Computed values

| crystal | symmetry | method | log moment slope with log volume | hydrostatic bulk modulus [GPa] |
|---|---|---|---|---|
| Ca12P6N | R-3 | r2SCAN+rVV10 | 0.21 | 48.1 |
| tetragonal V-Co-Al compound VCoAl5 | P4/mmm | r²SCAN | 2.25 | 117 |